c-BN, B-site Zn, charge +1, spin 1, about C3v symmetry, nucleus: N with 3 B at 1.52 to 1.54 Å and 1 Zn at 1.83 Å, with the most spin, mean of 3 alike | DD-PBE0 on HSE06 geometries | ¹⁴N Fermi contact hyperfine constant 5.60 MHz | ¹⁴N dipolar HFCC A_dip (A∥ = A_iso + 2A_dip) 8.06 MHz | CQ(¹⁴N) 1.06 MHz | net unpaired spin inside the atomic Voronoi polyhedron 0.294 electrons
aluminum nitride (AlN), pair made of N-site O and N-site S, charge +1, spin 1/2, about C1 symmetry, nucleus: N with 4 Al at 1.86 to 1.89 Å, 3.29 Å from the atom with the most spin | r²SCAN on HSE06 geometries (remark: this charge is never the stable one; in a test radical the isotropic part was over 25% off the all-electron value) | ¹⁴N Fermi contact hyperfine constant 31.7 MHz | ¹⁴N dipolar HFCC A_dip (A∥ = A_iso + 2A_dip) 2.79 MHz
hexagonal GeO₂, pair made of O-site N and Ge-site Y, charge 0, spin 1, about C1 symmetry, nucleus: N with 1 Ge at 1.87 Å and 1 Y at 2.56 Å, part of the defect and with the most spin | PBEsol on HSE06 geometries | ¹⁴N Fermi contact hyperfine constant 13.1 MHz | ¹⁴N dipolar HFCC A_dip (A∥ = A_iso + 2A_dip) -20.6 MHz | CQ(¹⁴N) -3.26 MHz | net unpaired spin inside the atomic Voronoi polyhedron 1.779 electrons
hexagonal La2O3 (P-3m1), N on O's site next to Si on La's site, charge +3, spin 1/2, on the O site with 4 La at a mean 2.39 Å, about C1 symmetry, nucleus: N with 1 O at 1.36 Å, 1 Si at 1.82 Å and 2 La at 2.71 to 3.01 Å, part of the defect and with the most spin | PBEsol on HSE06 geometries | ¹⁴N Fermi contact hyperfine constant 18.1 MHz | ¹⁴N dipolar HFCC A_dip (A∥ = A_iso + 2A_dip) 29.5 MHz | CQ(¹⁴N) -4.69 MHz | net unpaired spin inside the atomic Voronoi polyhedron 0.581 electrons
gallium nitride (GaN), pair made of Ga-site Fe and Ga-site Li, charge 0, spin 5/2, about C1 symmetry, nucleus: N with 1 Fe at 1.85 Å, 2 Ga at 1.95 to 1.96 Å and 1 Li at 2.15 Å, 1.85 Å from the atom with the most spin | r²SCAN on HSE06 geometries (remark: the ground state is unsure; may be spin-contaminated; in a test radical the isotropic part was over 25% off the all-electron value) | ¹⁴N Fermi contact hyperfine constant 3.06 MHz | ¹⁴N dipolar HFCC A_dip (A∥ = A_iso + 2A_dip) -3.16 MHz
sinoite (Si₂N₂O), Si-site Ni, charge 0, spin 2, about C1 symmetry, nucleus: N with 2 Si at 1.70 Å and 1 Ni at 1.84 Å, 1.84 Å from the atom with the most spin | hybrid DFT (HSE06) | ¹⁴N Fermi contact hyperfine constant 10.8 MHz | ¹⁴N dipolar HFCC A_dip (A∥ = A_iso + 2A_dip) -2.07 MHz | CQ(¹⁴N) -0.87 MHz | nuclear quadrupole coupling asymmetry η 0.26 | net unpaired spin inside the atomic Voronoi polyhedron 0.313 electrons | spin-up minus spin-down s occupation in the atom's PAW sphere 0.018 electrons
β-Si3N4 (P63/m), interstitial Rh, charge -2, spin 1/2, about C3h symmetry, nucleus: N with 3 Si at 1.71 to 1.77 Å, 2.96 Å from the atom with the most spin, mean of 6 alike | PBEsol on HSE06 geometries (remark: this charge is never the stable one) | ¹⁴N Fermi contact hyperfine constant 9.81 MHz | ¹⁴N dipolar HFCC A_dip (A∥ = A_iso + 2A_dip) 1.43 MHz | CQ(¹⁴N) -2.02 MHz | net unpaired spin inside the atomic Voronoi polyhedron 0.036 electrons
sapphire (Al₂O₃), pair made of Al-site Hf and O-site N, charge +1, spin 1/2, about C1 symmetry, nucleus: N with 3 Al at 1.91 to 2.06 Å and 1 Hf at 2.16 Å, part of the defect and with the most spin | DD-PBE0 on HSE06 geometries | ¹⁴N Fermi contact hyperfine constant 23.4 MHz | ¹⁴N dipolar HFCC A_dip (A∥ = A_iso + 2A_dip) 38.3 MHz | CQ(¹⁴N) 6.09 MHz | net unpaired spin inside the atomic Voronoi polyhedron 0.831 electrons